r2SCAN gives ThCo4B (P6/mmm) (remark: the magnetic order is undecided) a largest local moment of 1.80 Bohr magnetons, a magnetisation μ_0M of 0.52 T, an unsigned degree of spin polarisation at E_F of 55 % and a ferromagnetic stabilization energy relative to the lowest competing magnetic order of 4 meV per magnetic atom.
HSE06 gives rock-salt TlBr a computed energy gap of 2.7 eV. When TlBr (CsCl type, Pm-3m) is measured, the band gap is 2.68 eV.
PBE predicts that filled skutterudite Rh4LaP12 has a calculated density of 5.70 g/cm^3, a decomposition energy (negative if stable) of 76 meV/atom, an E_coh of 4.72 eV atom⁻¹ and an electronic density of states at the Fermi level N(E_F) of 0.69 per eV per atom.
PBEsol+DMFT at 600 K predicts that tetragonal Mn2Li9P4Cl (I4/m) (double counting: following, kelvin: 600) has a magnetic-ion share of the DMFT DOS at the gap edge where that share is smaller (0 if gapless or if a wide band sets the gap) of 14 %.
PBE predicts that double perovskite TaAlSr2O6 has a mean atomic volume of 12 Å^3/atom.
vdW-DF-cx predicts that rhombohedral NbHSe2 (R3m) has a total magnetic moment per atom of 0.0 μB/atom.
r2SCAN+U gives CrTiF7 (Imma) a total magnetic moment per atom of 0.0 μB/atom.
r2SCAN+rVV10 gives trigonal ThSrI6 (P-31c) a total magnetic moment per atom of 0.0 μB/atom.
HSE06 gives monoclinic CaLaO4N (Cm) a formation enthalpy of -2.2 eV atom⁻¹.
r2SCAN+U predicts that trigonal SrMnP2O8 (P-3) has a computed direct gap E_g^dir of 2.42 eV.
r2SCAN+U predicts that hexagonal MnCs3F5 (P6_3/mcm) has a mean atomic volume of 21 Å^3/atom.
r2SCAN+U predicts that tetragonal RhMnO4 (P-42_1m) (element: H) has a computed band gap after filling with hydrogen of 0.00 eV.